Simulation summary

Within HISS, Ga6PAs3Sb2 (space group P3m1) is found to have a calculated minimum direct band gap of 0.422 eV. NbRuP (space group F4̄3m, No. 216) was studied in r2SCAN, where its lowest Γ-point phonon frequency excluding acoustic modes (imaginary reported as negative) equals 245.2 cm⁻¹, its average ε_∞ equals 19.35, its mean phonon thermal conductivity κ_ph at a temperature of 300 K equals 34.48 W/(m·K), its κ_l,avg (300 K, no isotope scattering) equals 36.57 W/(m·K), its directionally averaged long-wavelength refractive index equals 4.399 and its n_e − n_o equals 0.000.